Simulation summary

When initially bare rutile GeO2(110), after adsorbing 0.9 HCl per nm² (1.07 nm² cell) is calculated with r2SCAN+rVV10 (remark: from a provisional projection; sensitive to the slab's thickness), the mean ICOHP per Cl–Ge bond, added Cl with 1 Ge neighbours is -5.76 eV and the mean ICOBI per Cl–Ge bond, added Cl with 1 Ge neighbors is 0.71.